Computed values

* AgS2Sb in C2/c: HSE calculated VBM–CBM gap 1.2 eV; vs measured: AgS2Sb (phase not stated): band gap = 1.72 eV
* LiBeCl3 in C2: r²SCAN shear modulus μ 11.4 GPa, elastic modulus (E) 27 GPa
* Mg3Sc in Pm-3m: GGA-PBEsol ρ 2.18 g/cm3, D(EF) 0.93 per eV per atom
* Cl4MoN2 in I4/m: r2SCAN+U+rVV10 net magnetization 0.0 μ_B/atom